{"compound": "gas-phase ion-pair dissociation e⁻ + OsOCl2 → OsOCl⁺ + Cl⁻ + e⁻", "method": "CCSD(T)//ωB97X-D3(BJ)", "remark": "not checked against measurements; some of this molecule's thresholds have a large triples correction; a ground state's spin is unsure", "thermodynamic threshold (T = 0 K) [eV]": 9.53}
{"compound": "amorphous In-Ga-Zn-O (In:Ga:Zn = 4:1:1)", "system": "O atom (bonded to 2 In and 2 Ga; 2.59 Å from the defect) at an O vacancy holding one H (charge +1; as H on metal; the missing O was bonded to 3 In and 1 Ga; nearest metals In at 2.2 Å, In at 2.3 Å, Zn at 2.8 Å, In at 2.8 Å and Ga at 3.3 Å)", "method": "DFT (r2SCAN)", "remark": "not checked against measurements; a learned potential made the glass; without the cell's charged background, about 0.2 eV higher per unit of positive charge; with the core hole its sign may differ", "initial-state O 1s core-level shift (CLS) from the mean O binding energy in the defect-free film [eV]": 0.44, "O 1s binding energy shift in the initial-state approximation, relative to the same atom without the defect [eV]": -0.14}
{"compound": "wurtzite ZnO with Mg on 58.3% of the cation sites", "system": "stress-free, one quasi-random Mg28Zn20O48 cell", "method": "r2SCAN+rVV10", "remark": "not checked against measurements", "cell length a [Å]": 3.252, "c-axis length [Å]": 5.118}
{"compound": "amorphous InGaZnO4 (cooled at 270 K/ps)", "system": "O atom (bonded to 1 In, 1 Ga and 1 Zn; 3.28 Å from the defect) at an O vacancy (charge +2; the missing O was bonded to 2 In and 1 Ga; nearest metals In at 2.6 Å, In at 2.6 Å, Zn at 2.8 Å, In at 2.9 Å and Ga at 3.1 Å)", "method": "DFT (r2SCAN)", "remark": "such values missed their lab check; a learned potential made the glass", "¹⁷O quadrupolar coupling constant C_Q [MHz]": 4.77, "quadrupolar asymmetry": 0.12}
{"compound": "amorphous In-Ga-Zn oxide (In:Ga:Zn = 1:1:2)", "system": "In atom (bonded to 5 O and 1 H; to 5 O without the defect; 1.90 Å from the defect) at interstitial H (charge -1; as H on metal; nearest metals Zn at 1.7 Å, In at 1.9 Å, Zn at 2.3 Å, Zn at 2.9 Å and Ga at 3.1 Å)", "method": "DFT (r2SCAN)", "remark": "such values missed their lab check, which had only other elements; a learned potential made the glass; usually not the lowest form at this charge; includes a lasting rearrangement of the glass", "¹¹⁵In NQCC (C_Q) [MHz]": -170, "quadrupolar asymmetry": 0.23}
{"compound": "gas-phase dissociative ionization e⁻ + TaCl4(OSiMe3) → TaCl4⁺ + OSiMe3 + 2 e⁻", "method": "PBE0-D3(BJ)//ωB97X-D3(BJ)", "remark": "not checked against measurements", "thermodynamic threshold (T = 0 K) [eV]": 11.96}
{"compound": "amorphous In-Ga-Zn-O (In:Ga:Zn = 1:1:4)", "system": "Ga atom (bonded to 4 O; 3.11 Å from the defect) at interstitial H (charge -1; as H on metal; nearest metals Ga at 1.5 Å, Ga at 2.3 Å, Zn at 2.5 Å, Zn at 3.0 Å and Ga at 3.1 Å)", "method": "DFT (r2SCAN)", "remark": "not checked against measurements; a learned potential made the glass; usually not the lowest form at this charge; without the cell's charged background, about 0.2 eV higher per unit of positive charge; with the core hole its sign may differ", "initial-state Ga 1s core-level shift (CLS) from the mean Ga binding energy in the defect-free film [eV]": -0.24, "Ga 1s binding energy shift in the initial-state approximation, relative to the same atom without the defect [eV]": 0.03}
{"compound": "C6H12NO4⁻(aq)", "system": "singlet, protonated at alcohol O ×2; ligand, in any protonation state: bicinate", "method": "B3LYP-D4/C-PCM with no outer waters", "distance from the most positive H to its bonded O atom [Å]": 0.985, "ZPE correction [kJ/mol]": 498.7}
{"compound": "Σ21 (4-21)[11-2] symmetric tilt grain boundary in CsCl-type RhAl", "method": "DFT (r2SCAN)", "remark": "not checked against measurements", "GBE [J/m^2]": 1.694, "interface excess volume per area [Å]": 0.46}
{"compound": "vanadium–vacancy pair, with V substituting for W and the vacancy on the S sublattice, in free-standing single-layer 2H-WS2", "method": "hybrid DFT (HSE06)", "remark": "such values missed their lab check", "trap level Et − Ev (+/0) [eV]": -0.18, "trap depth Ec − Et (+/0) [eV]": 2.54, "ε(+1/0) vs. vacuum [eV]": -6.29, "trap level Et − Ev (0/-) [eV]": 0.84, "trap depth Ec − Et (0/-) [eV]": 1.52, "ε(0/-1) vs. vacuum [eV]": -5.27}
{"compound": "monoclinic (P21/c) HfO2 with Al on 3.12% of the cation sites and Ta on 3.12% of the cation sites", "system": "stress-free, one quasi-random Hf30AlTaO64 cell", "method": "DFT (r2SCAN)", "remark": "not checked against measurements", "shortest pseudocubic lattice parameter [Å]": 5.100, "pseudocubic lattice parameter bpc, with apc ≤ bpc ≤ cpc [Å]": 5.154, "longest pseudocubic lattice constant [Å]": 5.295}
{"compound": "Hf0.5Zr0.5O2 (Pca2₁) doped with Si at 6.25% of the cation sublattice", "system": "coherent with the (001) plane of the polar phase at 0% biaxial strain, in its own most stable orientation, one SQS supercell (Hf15Zr15Si2O64)", "method": "HSE06 on r2SCAN+rVV10 geometries", "remark": "not checked against measurements; the monoclinic phase is strongly distorted", "energy relative to the monoclinic film [meV per formula unit]": 42.9}